[r2SCAN+rVV10] K6H4S in Cmcm: volume = 24.9 Å3/atom